Calculated properties

[LAK on r²SCAN geometries] amorphous oxide with a metal composition of In:Ga:Zn = 2:3:1, O atom (bonded to 2 In and 2 Ga; to 1 In and 2 Ga without the defect; 3.60 Å from the defect) at interstitial H (charge +1; as a hydroxyl; nearest metals Ga at 2.5 Å, Ga at 2.6 Å, Ga at 2.6 Å, Zn at 2.7 Å and In at 2.8 Å) (remark: such values missed their lab check; a learned potential made the glass; the sign means little, as η is near 1): oxygen-17 quadrupolar coupling C_Q = 2.53 MHz
[DFT (r2SCAN)] amorphous indium gallium oxide with an atomic In:Ga ratio of 1:5, O atom (bonded to 1 In and 2 Ga at 1.84 to 2.04 Å), melt-quench model no. 3, without defects (remark: such values missed their lab check; a learned potential made the glass): oxygen-17 quadrupolar coupling C_Q = 5.16 MHz, asymmetry parameter of the nuclear quadrupole interaction = 0.70
[LAK on r²SCAN geometries] amorphous oxide with a metal composition of In:Ga:Zn = 3:2:1, O atom (bonded to 2 In and 1 Ga; 3.03 Å from the defect) at an O vacancy (charge +2; the missing O was bonded to 4 In; nearest metals In at 2.4 Å, In at 2.4 Å, In at 2.6 Å, In at 2.7 Å and Ga at 3.3 Å) (remark: such values missed their lab check; a learned potential made the glass; includes a lasting rearrangement of the glass): oxygen-17 quadrupolar coupling C_Q = 4.85 MHz
[HSE06 on r²SCAN geometries] amorphous In-Ga-Zn oxide (In:Ga:Zn = 1:4:1), O atom (bonded to 3 Ga and 1 Zn; 2.94 Å from the defect) at an O vacancy (charge +2; the missing O was bonded to 2 Ga and 1 Zn; nearest metals Ga at 2.3 Å, Zn at 2.4 Å, Ga at 2.6 Å, Ga at 3.5 Å and Ga at 3.6 Å) (remark: such values missed their lab check; a learned potential made the glass): oxygen-17 quadrupolar coupling C_Q = 4.58 MHz
[HSE06 on r²SCAN geometries] amorphous gallium zinc oxide with an atomic Ga:Zn ratio of 2:1, O atom (bonded to 2 Ga and 1 Zn; 3.59 Å from the defect) at an O vacancy (charge 0; the missing O was bonded to 2 Ga and 2 Zn; nearest metals Ga at 1.6 Å, Ga at 1.8 Å, Zn at 2.5 Å, Zn at 2.6 Å and Zn at 2.8 Å) (remark: such values missed their lab check; a learned potential made the glass): oxygen-17 quadrupolar coupling C_Q = 4.31 MHz
[DFT (r2SCAN)] amorphous In-Ga oxide (In:Ga = 2:1), O atom (bonded to 4 In at 2.10 to 2.27 Å), defect-free, quenched sample 8 (remark: such values missed their lab check; a learned potential made the glass): oxygen-17 quadrupolar coupling C_Q = -1.73 MHz, asymmetry parameter of the nuclear quadrupole interaction = 0.77
[HSE06 on r²SCAN geometries] amorphous-phase Ga2O3, O atom (bonded to 3 Ga; 3.89 Å from the defect) at interstitial H (charge -1; as H on metal; nearest metals Ga at 1.7 Å, Ga at 1.9 Å, Ga at 2.8 Å, Ga at 3.2 Å and Ga at 3.3 Å) (remark: such values missed their lab check; a learned potential made the glass; usually not the lowest form at this charge): oxygen-17 quadrupolar coupling C_Q = 4.45 MHz
[DFT (r2SCAN)] amorphous indium zinc oxide with an atomic In:Zn ratio of 5:1, O atom (bonded to 3 In and 1 Zn; 3.07 Å from the defect) at an O vacancy (charge +2; the missing O was bonded to 3 In; nearest metals In at 2.3 Å, In at 2.5 Å, In at 3.2 Å, In at 3.6 Å and In at 3.7 Å) (remark: such values missed their lab check; a learned potential made the glass; includes a lasting rearrangement of the glass): oxygen-17 quadrupolar coupling C_Q = 1.84 MHz, asymmetry parameter of the nuclear quadrupole interaction = 0.82
[HSE06 on r²SCAN geometries] amorphous In-Ga-Zn oxide (In:Ga:Zn = 1:3:2), O atom (neighbours Ga at 1.78 Å (which has 4 O), Zn at 1.91 Å (5 O), Zn at 1.93 Å (3 O); 2.75 Å from the defect) at an O vacancy holding one H (charge -1; as H on metal; the missing O was bonded to 2 Ga and 1 Zn; nearest metals Ga at 1.5 Å, Ga at 1.7 Å, Zn at 2.3 Å, Ga at 3.2 Å and Ga at 3.3 Å) (remark: such values missed their lab check; a learned potential made the glass; metals trap two of the electrons, and in HSE06 such forms are almost never as stable as charge +1): oxygen-17 quadrupolar coupling C_Q = 4.47 MHz, asymmetry parameter of the nuclear quadrupole interaction = 0.38
[HSE06 on r²SCAN geometries] amorphous indium zinc oxide with an atomic In:Zn ratio of 1:2, O atom (bonded to 2 In and 2 Zn; 2.08 Å from the defect) at an O vacancy holding two H (charge +2; as one H on metal and a hydroxyl; the missing O was bonded to 2 In and 2 Zn; nearest metals In at 2.1 Å, Zn at 2.1 Å, Zn at 2.4 Å, In at 2.8 Å and Zn at 3.0 Å) (remark: such values missed their lab check; a learned potential made the glass): oxygen-17 quadrupolar coupling C_Q = 3.44 MHz
[DFT (r2SCAN)] amorphous Ga-Zn oxide (Ga:Zn = 1:2), O atom (bonded to 1 Ga and 3 Zn at 1.84 to 2.08 Å), defect-free, quenched sample 3 (remark: such values missed their lab check; a learned potential made the glass): oxygen-17 quadrupolar coupling C_Q = -3.36 MHz, asymmetry parameter of the nuclear quadrupole interaction = 0.53
[LAK on r²SCAN geometries] amorphous indium gallium oxide with an atomic In:Ga ratio of 1:1, O atom (bonded to 2 In and 1 Ga; to 2 In and 2 Ga without the defect; 3.01 Å from the defect) at interstitial H (charge +1; as a hydroxyl; nearest metals In at 2.5 Å, Ga at 2.7 Å, In at 2.7 Å, In at 2.8 Å and Ga at 2.9 Å) (remark: such values missed their lab check; a learned potential made the glass): oxygen-17 quadrupolar coupling C_Q = 2.81 MHz